[transition-state theory on HSE06-D3(BJ)//r²SCAN+rVV10] amorphous SiO2 after drying, with exposed, strained Si and a free OH coverage of 1.4 per nm², reaction MoCl5 → MoCl4* + Cl* (opening one of the surface's Si-O bonds), lateral cell area 1.45 nm², under 10 Pa of gas (remark: r2SCAN+rVV10 missed its lab check on sticking probabilities; an upper limit; no saddle was found; one patch of a glass that a learned potential made; the slab has a lower form): log10 of the reactive uptake coefficient at 250 °C = 0.0
[r²SCAN+rVV10//rev-vdW-DF2] RuCp2 adsorbed on Ru(0001) precovered with 3.8 NH per nm², surface cell area 1.59 nm² (remark: the same calculation in rev-vdW-DF2 missed its lab check on clean surfaces): adsorption energy E_ads (negative = bound) = -0.89 eV
[r²SCAN+rVV10] amorphous Si3N4 with 4.3 NH2 and 4.3 NH per nm², reaction N-[C6H12BO2]* + MoCl5 → N-MoCl4* + [C6H12BO2]Cl at a full inhibitor layer of pinacolborane (bound by HBpin + H* → BC6H12O2* + H2; 1.7 per nm²), 1.16 nm² cell (remark: one patch of a glass that a learned potential made; the slab has a lower form): Bader partial charge on the reacting N atom in the transition-state structure = -1.56 e, Bader partial charge on the reacting B atom in the transition-state structure = 2.26 e, Bader partial charge on the reacting Mo atom in the transition-state structure = 2.06 e, Bader partial charge on the reacting Cl atom in the transition-state structure = -0.73 e
[ωB97M-V/SMD//B3LYP-D4 with no outer waters] aqueous [BiCl3(H2O)3], octahedral, singlet: E_HOMO = -9.726 eV, LUMO eigenvalue (state may have diffuse character) = 0.347 eV, implicit-solvent free energy of solvation = -157.9 kJ/mol, dipole magnitude = 14.03 D